Simulation summary

Calculations on tetragonal FrMoO₃F (001) (space group No. 100) with r²SCAN+rVV10 (remark: may be polar) yield a surface energy per unit area of 1.26 J/m^2. Calculations on the (11-1) surface of (NO2)Cu2F5 (space group C2/c) with r²SCAN+rVV10 yield a surface energy per unit area of 0.38 J/m^2. Calculations on tetragonal Ni₂Pd₄CuAu (100) (space group No. 123) with DFT-r2SCAN yield a surface energy per unit area of 1.67 J/m^2. With DFT-r2SCAN, we obtain for rhombohedral Ca₃TbAlTi₃O₁₂ (101̄1) (space group No. 146) a surface energy per unit area of 1.08 J/m^2. Calculations on the (20-23) surface of Nb2Mn3Si (space group P63/mmc) with DFT-r2SCAN yield a surface energy per unit area of 2.55 J/m^2. Calculations on the (110) surface of MoFeGe (space group F-43m) (no spin) with r²SCAN+rVV10 yield a surface energy per unit area of 3.02 J/m^2. With DFT-r2SCAN, we obtain for monoclinic Ni₃Sn₄ (201̄) (space group No. 12) (spin polarization neglected) a surface energy per unit area of 1.04 J/m^2. Calculations on orthorhombic BaHgSnTe₄ (010) (space group No. 40) with r²SCAN+rVV10 (remark: perhaps lowered by a distortion) yield a surface energy per unit area of 0.41 J/m^2.